Simulation summary

DFT (r2SCAN) predicts that Ru₂NbAl (P4/mmm) has an enthalpy of formation of -0.65 eV/atom.

DFT (r2SCAN) predicts that La2CuAg (Amm2) has a density of electronic states at εF of 0.84 per eV per atom.

DFT (r2SCAN) gives CaPd₂PtB (P4/mmm) a mean Ca Bader volume of 12.1 Å³, a mean Pd Bader volume of 18.8 Å³, a mean Pt Bader volume of 21.9 Å³ and a mean B Bader volume of 6.7 Å³.

DFT (r2SCAN) gives Sc₅CoCu₄ (P4/mmm) a stiffness matrix element C11 of 148 GPa, a stiffness matrix element C12 of 68.7 GPa, a stiffness matrix element C13 of 70.3 GPa, a stiffness matrix element C33 of 150 GPa, a stiffness matrix element C44 of 51.4 GPa and a stiffness matrix element C66 of 51.6 GPa.